| crystal | space group | system | method | remark | result |
|---|---|---|---|---|---|
| amorphous Ga-Zn oxide (Ga:Zn = 2:1) | - | O atom (neighbours Ga at 1.81 Å (which has 4 O), Zn at 1.93 Å (4 O), Ga at 1.93 Å (5 O); 3.43 Å from the defect) at an O vacancy (charge +2; the missing O was bonded to 2 Ga and 1 Zn; nearest metals Ga at 1.9 Å, Ga at 2.0 Å, Zn at 2.0 Å, Zn at 3.2 Å and Ga at 3.3 Å) | r2SCAN with half a core hole | such values missed their lab check; a learned potential made the glass; includes a lasting rearrangement of the glass | change in oxygen K-edge X-ray absorption onset energy from that of the same atom without the defect -0.20 eV; O K-edge XAS centroid shift vs. the same atom in the defect-free structure 0.14 eV |
| α-cristobalite SiO2(101) with 4.9 single silanols per nm² | - | band of the rock of NH2 bonded to Hf and N (mixed with the twist of NH2 bonded to Hf and N; one mode per cell) at the reacting site after the step O-HfCl3* + N2H4 → O-HfCl2(NHNH2)* + HCl (earlier: HfCl4 binds at O-H and loses Cl as HCl), 1.6 nm² cell | DFT (PBEsol) | not checked against measurements; another conformer than in r2SCAN+rVV10; the product may have lower forms; rough, from few k-points | IR intensity per cell summed over both in-plane directions 99 km/mol |
| clean Y₂O₃(111) slab with the bixbyite structure | - | ligand transfer O* + MoF6 → O-MoF5* + F*, which hands F to a top Y atom (originally bonded to 5 O), A = 1.94 nm² per surface cell | rev-vdW-DF2//r2SCAN+rVV10 | not checked against measurements; a higher saddle may lie on the way; the barrier may be largely the molecule's release from another site | intrinsic activation energy (relative to the adsorbed reactant) 0.67 eV; ETS relative to the separated reactants -2.17 eV |
| β-Si3N4(0001) with 6.0 NH2 and 6.0 NH per nm², then modified (NH2 replaced by Cl: 0.7 per nm²) | - | recoil ejection of SiCl from the surface, center-of-mass impulse on SiCl along the outward normal, with its Si atom 2.30 Å below the highest atom and 3 Si-N bonds to the substrate, cell area 1.50 nm², T = 0 K | r2SCAN molecular dynamics | not checked against measurements | estimated asymptotic outward kinetic energy of Si for an initial recoil energy of 37.37 eV 1.35 eV; estimated asymptotic outward kinetic energy of Si for an initial recoil energy of 39.48 eV 3.69 eV |
| MoCl5 adsorbed on Si-terminated Mo3Si(110) precovered with 5.9 CH3 per nm² | - | 1.35 nm² cell | RPBE//rev-vdW-DF2 | the same calculation in rev-vdW-DF2 missed its lab check on clean surfaces; the layer rearranges into a higher form than its reference, and a lower one may exist | E_ads (negative if bound) 0.91 eV |
| MgO (100) surface, no adsorbates | - | ligand transfer O* + COF2 → O-COF* + F*, which hands F to a top Mg atom (originally bonded to 5 O), A = 1.41 nm² per surface cell | r2SCAN+rVV10 | - | length of the newly formed F-Mg bond in the product 2.08 Å; length of the newly formed C-O bond in the product 1.30 Å |
| PtAl₂ | Fm3̄m | added Cl atom, in a Pt site, the original Pt pushed off it | r2SCAN meta-GGA | - | relaxation volume V_rel calculated with a supercell of 192 lattice sites 19.1 Å3; minimum interatomic distance between the defect atom and Al 2.59 Å; Bader charge of the Cl defect atom -1.08 e |
| an O vacancy near the interface of Al2O3 on In-terminated InP(001) | - | 0.1 Å into the amorphous Al2O3 from interface 1, the upper cation-terminated (001) face of InP against Al2O3 | HISS | one site in one model; shallow levels aren't counted; includes a wider rearrangement of the stack; a lower structure may be missing | stable defect charge at EF − EV = 0, with EV that of InP 2 e; equilibrium charge state with EF at the conduction band edge of InP 0.00 e |
| a shorted capacitor of wurtzite Al0.67Sc0.33N (0001) between Ti-ended TiN(111) electrodes | - | 8 cation planes thick, ordered alloy with zigzag chains of the rarer cation, rock-salt TiN strained to fit the film, abrupt single-domain model, with Al in place of all the outermost cations at its top interface, polarized toward the top interface, at the interface that the polarization points toward | r2SCAN+rVV10 | not checked against measurements; the electrode is strained by up to 5.6% | number of contacts from film Al to electrode Ti, normalized by interface area 21.7 per nm²; minimum distance between Al in the film and Ti in the electrode 2.79 Å; mean contact distance between the film's aluminum and the electrode's titanium atoms 2.99 Å |
| SiH₂I₂* dissociating to SiH₂I* and I* on δ-Ni₂Si(100) (b < a < c), Ni-terminated and precovered with 22.9 Ni/nm² | - | lateral cell area: 1.05 nm² | optB88-vdW//rev-vdW-DF2 | the same calculation in rev-vdW-DF2 missed its lab check on clean surfaces' barriers; an adsorbed state may be short-lived; the saddle is mainly another motion than the bond's breaking; further bonds break past the saddle | reverse activation energy relative to the separately adsorbed products 2.47 eV |
| PbZrO3 | Pbam | Fe on Zr's site | r2SCAN meta-GGA | - | Fe local moment for q = -3 (PAW sphere) 3.33 μ_B; Fe local moment for q = -4 (PAW sphere) 3.48 μ_B |
| RhSi | Pnma | aluminum at an interstitial site (Alᵢ) | r2SCAN meta-GGA | not checked against measurements; it pushes an atom of Si off its site | dissolution energy of Al, referenced to bulk Al 1.86 eV |
| B4 ZnO | - | silver–sodium complex (AgZn–NaZn), charge -1, spin 1/2, about Cs symmetry, nucleus: O with 3 Zn at 1.94 to 1.95 Å and 1 Ag at 2.26 Å, 2.26 Å from the atom with the most spin, mean of 2 alike | HSE06 hybrid DFT | sensitive to the k-mesh | isotropic hyperfine interaction with the oxygen-17 nucleus -23.0 MHz; anisotropic part b of the ¹⁷O hyperfine interaction (A∥ = a_iso + 2b) -14.5 MHz; net unpaired spin inside the atomic Voronoi polyhedron 0.083 electrons; Ns↑ − Ns↓ in the atom's PAW sphere 0.003 electrons; site-projected net spin of p character (PAW sphere) 0.074 electrons |
| the reaction Al(C2H5)3* + RuCl2(CO)3* → Al(C2H5)3Cl* + RuCl(CO)3* on Al/Ru-terminated RuAl(110) | - | - | optB88-vdW//rev-vdW-DF2 | the same calculation in rev-vdW-DF2 missed its lab check; the barrier may be too low, as DFT didn't follow the whole path | activation barrier from reactants adsorbed at infinite separation 0.93 eV |
| bare α-Al2O3(1-102) | - | ordered monolayer of the amine C6H7N (R-NH2 → RNH2*, R = phenyl), 2.74 molecules per nm², 2 per cell | BEEF-vdW on rev-vdW-DF2 geometries | this kind of calculation missed its lab check; such changes were mostly too negative | ΔWF upon coating (vacuum-level offset, band bending not included) -1.52 eV |
| Rh-doped Nb(110) (one substitutional dopant, site 4.6 Å below the surface) | - | - | rev-vdW-DF2 | - | Rh height above the topmost atoms of the clean surface -4.61 Å; displacement Δr of Rh from its nominal lattice site 0.03 Å; shortest d(Rh–Nb) 2.80 Å; Bader charge of the rhodium atom -1.32 e; maximum relaxation distance of any host atom 0.07 Å |